DFT results

Formula, Symmetry, Functional, Remark, Result
GaAg2Sc, Fm-3m, r²SCAN, -, atomic volume 17.6 Å^3/atom
WNbB2, Amm2, r2SCAN+rVV10, -, bulk modulus K 319 GPa
CoYB5O10, P21/c, r2SCAN+U, the magnetic order is undecided, largest site-resolved magnetic moment 2.62 μB; magnetisation μ0M 0.23 T; E(lowest non-FM order) − E(FM) 0.0 meV per magnetic atom
PdK2O2, Immm, r²SCAN, -, magnetization M 0.00 μB/atom